Q: What does r2SCAN+rVV10 give for monoclinic CuTeSeCl [P21/c]?
A: The hole mass in the heaviest direction is 5.63 mₑ, the holes' distance to the next band at their edge is 0.10 eV, the electrons' least distance to the next band, among the states near their edge is 0.00 eV, the holes' least distance to the next band, among the states near their edge is 0.00 eV and the mean electron mass within the layers is 1.23 mₑ.

Task: estimate the r2SCAN+D4 result for tetragonal HfGeTe [P4/nmm].
Answer: plasmonic quality −ε1/ε2 at 633 nm 0.00, reflectance at 633 nm 33 %, share of sunlight that a flat surface absorbs 57 % and share of daylight that a film 10 nm thick passes 40 %